Simulation summary

Bi2AsSeCl (space group #119), P = 1 GPa by r2SCAN => atomic volume 27.4 Å³ per atom
HfSnO4 (space group #115), P = 12 GPa by MS2 => atomic volume 10.6 Å³ per atom
KCdCl2Br (space group #123) by r2SCAN => atomic volume 29.7 Å³ per atom
K3In2Br5 (space group #139), (100) plane strained biaxially by -3.6% by r2SCAN => atomic volume 34.8 Å³ per atom
FePdNi (space group #107) by mBEEF => atomic volume 12.5 Å³ per atom
Sc2YAlO6 (space group #148) by PBEsol => atomic volume 11.7 Å³ per atom
Ba2ScMoO6 (space group #225) by PBEsol => atomic volume 13.4 Å³ per atom
Cd3ZnS2Te2 (space group R3m), +1% biaxial strain in the (0001) plane by HSE06 => atomic volume 29.0 Å³ per atom